Computed values

At the r2SCAN meta-GGA level, NiAs-type PtSn shows an elastic Debye temperature θD of 238.7 K.
At the r2SCAN meta-GGA level, Mo4NbN4 [I4/m] shows an a-axis lattice constant of 6.770 Å, a c-axis lattice parameter of 4.256 Å, a D_calc of 9.071 g/cc and a mean nearest-neighbour (NN) spacing of 2.153 Å.
At the DFT-LDA level, SnPo [F-43m, no. 216] shows a mean atomic volume of 45.8 Å^3/atom.
According to rev-vdW-DF2, H3Se2 [P1, no. 1] (4 GPa) has a mean atomic volume of 13.3 Å^3/atom.